Simulation summary

| Compound | System | Theory | Remark | C_Q(⁷¹Ga) [MHz] |
|---|---|---|---|---|
| amorphous InGaZnO4 of low density (5.24 g/cm³) | Ga atom (bonded to 4 O; 3.58 Å from the defect) at interstitial H (charge -1; as a hydroxyl; nearest metals Zn at 2.7 Å, In at 2.7 Å, Ga at 3.0 Å, Ga at 3.1 Å and In at 3.2 Å) | LAK on r2SCAN geometries | such values missed their lab check; a learned potential made the glass; metals trap two of the electrons, and in HSE06 such forms are almost never as stable as charge +1; includes a lasting rearrangement of the glass; the sign means little, as η is near 1 | -17.9 |